{"compound": "ZrZnInAl", "space_group": "Pmmm", "method": "r2SCAN", "a-axis length [Å]": 4.134, "cell length b [Å]": 4.170, "cell parameter along the c axis [Å]": 4.255}
{"compound": "Na2HgSnSe4", "space_group": "I-4", "system": "substitutional Ga impurity at the Hg site (Ga_Hg), substituted fraction x = 1/4", "method": "r2SCAN", "a-axis length [Å]": 6.804, "cell parameter along the c axis [Å]": 10.41, "mean distance between the dopant and its 4 nearest neighbours [Å]": 2.397, "atomic volume change ΔΩ/Ω0 [%]": -2.371}
{"compound": "Hf5N4", "space_group": "I4/m", "method": "r2SCAN", "a-axis length [Å]": 7.110, "cell parameter along the c axis [Å]": 4.574, "ρ_calc [g/cm3]": 13.62, "mean nearest-neighbour distance [Å]": 2.204, "minimum distance between any two atoms [Å]": 2.196}
{"compound": "RbAmO2F2", "space_group": "R-3m", "method": "PBEsol", "a-axis length [Å]": 4.230, "cell parameter along the c axis [Å]": 19.78, "ρ_calc [g/cm3]": 6.474, "mean nearest-neighbour distance [Å]": 2.208, "minimum distance between any two atoms [Å]": 1.829}